DFT results

According to HSEsol, EuGe16Te31 [P1, No. 1] has a calculated band gap of 0.93 eV.
According to r²SCAN+rVV10, Zn2(NH3)Se2 [Pmn21, No. 31] has a magnetic moment of 0.00 μB/atom.
According to r²SCAN, LiMgScNb6O11 [P3m1, No. 156] has a bulk modulus of 175 GPa.
At the GGA-PBEsol level, Y4AlTe3 [P2/c, No. 13] shows a formation energy of -1.14 eV/atom.
According to r²SCAN, CoCuAl2 [Cmme, No. 67] has a shear modulus of 99 GPa and a Young's modulus of 247 GPa.
According to BEEF-vdW, on RPBE's structures, a (0001) slab of Ni6Rh3Sb7Te5 [P31m, No. 157] (slab: large) has an adsorption energy of CH3 by BEEF-vdW of 0.83 eV.
According to r²SCAN+rVV10, Ni25Bi15S16 [Pm] has a volume of 18.0 Å³/atom.
According to r²SCAN+U, a neutral Si vacancy in CaMnSi2O6 [C2/c] has a change of the net moment by a vacancy of 2 μB.
At the r²SCAN+U level, the V_Ti× defect in Sc3TiO6 [Ia-3, No. 206] shows a change of the net moment by a vacancy of -4 μB.
According to r²SCAN+rVV10, Nd3AsSe3 [I4132, No. 214] has a volume of 30.6 Å³/atom.
According to r²SCAN, the (101) surface of ScNi3 [P41212] has a surface energy of 2.13 J/m2.
According to r²SCAN, Li2Sr3B26 [Pbam, No. 55] has a magnetic moment of 0.00 μB/atom.
At the r²SCAN level, Sc2FeCo5B2 [P4/mbm, No. 127] shows a largest atomic moment of 3.10 μB, a magnetisation of 0.52 T, a size of the spin polarisation at Fermi level of 28 % and a lead of parallel spins over the best other order of 14 meV per magnetic atom.
According to r²SCAN, CsCuThSe3 [Cmcm, No. 63] has a calculated least direct gap of 2.01 eV.
At the r²SCAN+rVV10 level, Cd7I12 [P2/m, No. 10] shows a volume of 38.1 Å³/atom.
According to r²SCAN, La2Ag2Ti2GeO10 [I4/mmm, No. 139] has a calculated band gap of 2.29 eV.
At the r²SCAN level, LaInSe2 [R-3m, No. 166] shows a volume of 31.9 Å³/atom.
According to r²SCAN, the (10-1) surface of WPt3 [C2/m] has a work function of 5.18 eV.
At the DD-r²SCANH with spin-orbit coupling level, BaSrZrNbO6 [R-3, No. 148] shows an excess of the least direct gap over the band gap by DD-r2SCANH of 0.30 eV.
According to r²SCAN, the (0001) surface of SrPa2O6 [P-31m] (another cut) (remark: may be polar) has a surface energy of 1.27 J/m2.
At the r²SCAN level, a (111) slab of AuCu3-type YPt3 shows a surface energy of 1.70 J/m2.
According to r²SCAN+U+rVV10, Ag2CuO4 [I41/a, No. 88] has a largest atomic moment of 0.65 μB, a magnetisation of 0.00 T and a lead of parallel spins over the best other order of -6 meV per magnetic atom.
According to r²SCAN, Zr6Ge2Si9P [Cmcm, No. 63] has a bulk modulus of 129 GPa.
At the r²SCAN+rVV10 level, PbY3Bi4Te12 [R3m, No. 160] shows a magnetic moment of 0.00 μB/atom.
At the r²SCAN level, a (001) slab of BiHf7O16 [P1, No. 1] shows a surface energy of 1.22 J/m2.
At the the study of a defect (r²SCAN, against HSE06's band edges) level, N on O's site in Ag4(SO4)Te [P213] shows a defect's formation energy in mid-gap, under the growth that favours it of 3.48 eV.
At the r²SCAN+rVV10 level, a (10-11) slab of Rb5CuSb2 [R-3m, No. 166] (atoms: as cut) shows a semilocal ionisation energy of 1.77 eV and a semilocal electron affinity of 0.60 eV.
At the HSE level, CdAl2SnAs4 [I-4, No. 82] shows a calculated band gap of 1.21 eV.
According to r²SCAN+rVV10, the (10-2) surface of LiSr3AlSb2Se2 [P21/c] has a surface energy of 0.67 J/m2.
At the r²SCAN level, pyrite-type PdSe2 shows a magnetic moment of 0.00 μB/atom.
At the r²SCAN level, Ti3W4C7 [P63/mmc, No. 194] shows a bulk modulus of 341 GPa.
According to r²SCAN, MoNi14Si [Pmmm, No. 47] has a largest atomic moment of 0.86 μB, a magnetisation of 0.44 T, a size of the spin polarisation at Fermi level of 66 % and a lead of parallel spins over the best other order of 5.4 meV per magnetic atom.